{"formula": "Mg3Hg3S4Te2", "sg": "P3m1", "xc": "r²SCAN", "density [g/cm³]": 5.351, "average nearest-neighbor distance [Å]": 2.568, "unit-cell parameter a [Å]": 4.266, "lattice constant c [Å]": 20.83, "average distance from the Mg site to its 4 nearest neighbors [Å]": 2.571}
{"formula": "Rb2Na2Li2SbP", "sg": "Pm", "xc": "PBEsol", "density [g/cm³]": 2.543, "average nearest-neighbor distance [Å]": 2.841, "unit-cell parameter a [Å]": 6.423, "b-axis lattice constant [Å]": 5.505, "lattice constant c [Å]": 7.115, "conventional unit cell angle β [deg]": 95.44}
{"formula": "CuMn2Al3", "sg": "P4/mmm", "xc": "PBEsol", "density [g/cm³]": 5.532, "average nearest-neighbor distance [Å]": 2.556, "unit-cell parameter a [Å]": 2.771, "lattice constant c [Å]": 9.941, "average distance from the Cu site to its 8 nearest neighbors [Å]": 2.579}
{"formula": "Mg2CuAlS4", "sg": "I-42m", "xc": "r²SCAN", "density [g/cm³]": 2.720, "average nearest-neighbor distance [Å]": 2.316, "unit-cell parameter a [Å]": 5.472, "lattice constant c [Å]": 10.90, "average distance from the S site to its 4 nearest neighbors [Å]": 2.368}
{"formula": "Mn2InGa", "sg": "P4/mmm", "xc": "PBEsol", "remark": "doubtful", "density [g/cm³]": 8.377}
{"formula": "In2B2Al3P7", "sg": "R3m", "xc": "r²SCAN", "density [g/cm³]": 3.356, "average nearest-neighbor distance [Å]": 2.232, "unit-cell parameter a [Å]": 3.779, "lattice constant c [Å]": 65.91, "P-site bond distance averaged over the first neighbor shell [Å]": 2.317}
{"formula": "Ta3Ir4Co", "sg": "P4/mmm", "xc": "r²SCAN", "density [g/cm³]": 18.77, "average nearest-neighbor distance [Å]": 2.721, "unit-cell parameter a [Å]": 2.853, "lattice constant c [Å]": 14.90, "average distance from the Co site to its 12 nearest neighbors [Å]": 2.688}
{"formula": "TiIr2Ge", "sg": "Fm-3m", "xc": "r²SCAN", "density [g/cm³]": 14.24, "average nearest-neighbor distance [Å]": 2.674, "unit-cell parameter a [Å]": 6.176, "average distance from the Ti site to its 8 nearest neighbors [Å]": 2.674}
{"formula": "Mg2NiO4", "sg": "Cmmm", "xc": "HSE06", "density [g/cm³]": 4.083, "average nearest-neighbor distance [Å]": 1.927, "unit-cell parameter a [Å]": 5.923, "b-axis lattice constant [Å]": 8.221, "lattice constant c [Å]": 2.861, "average distance from the Ni site to its 6 nearest neighbors [Å]": 1.874}
{"formula": "TiNi3", "sg": "Pmmn", "xc": "r²SCAN", "density [g/cm³]": 8.112, "average nearest-neighbor distance [Å]": 2.490, "unit-cell parameter a [Å]": 4.067, "b-axis lattice constant [Å]": 5.052, "lattice constant c [Å]": 4.463, "average distance from the Ti site to its 12 nearest neighbors [Å]": 2.542}
{"formula": "FeCoPd4Mn10", "sg": "C2/m", "xc": "PBEsol", "remark": "doubtful", "density [g/cm³]": 9.449, "average nearest-neighbor distance [Å]": 2.461, "unit-cell parameter a [Å]": 5.575, "b-axis lattice constant [Å]": 15.08, "lattice constant c [Å]": 5.136, "conventional unit cell angle β [deg]": 117.5}
{"formula": "AuPF6", "sg": "Fm-3m", "xc": "r²SCAN", "density [g/cm³]": 4.066, "average nearest-neighbor distance [Å]": 1.730, "unit-cell parameter a [Å]": 8.235, "average distance from the P site to its 6 nearest neighbors [Å]": 1.620}
{"formula": "Lu6ZnIn2", "sg": "P-62m", "xc": "r²SCAN", "density [g/cm³]": 9.558, "average nearest-neighbor distance [Å]": 3.071, "unit-cell parameter a [Å]": 8.491, "lattice constant c [Å]": 3.742, "average distance from the Zn site to its 6 nearest neighbors [Å]": 2.902}
{"formula": "Ba2SrY3Ag3Ga3", "sg": "Imm2", "xc": "r²SCAN", "density [g/cm³]": 5.869, "average nearest-neighbor distance [Å]": 3.216, "unit-cell parameter a [Å]": 5.393, "b-axis lattice constant [Å]": 16.16, "lattice constant c [Å]": 7.542, "average distance from the Ga site to its 14 nearest neighbors [Å]": 3.509}
{"formula": "Ga4TeSe5", "sg": "C2", "xc": "PBEsol", "density [g/cm³]": 5.974, "average nearest-neighbor distance [Å]": 2.533, "unit-cell parameter a [Å]": 11.47, "b-axis lattice constant [Å]": 6.542, "lattice constant c [Å]": 7.207, "conventional unit cell angle β [deg]": 124.5}
{"formula": "SrPbW2Se8", "sg": "I-4", "xc": "HSE06", "density [g/cm³]": 5.985, "average nearest-neighbor distance [Å]": 2.449, "unit-cell parameter a [Å]": 6.503, "lattice constant c [Å]": 16.98, "Se-site bond distance averaged over the first neighbor shell [Å]": 2.313}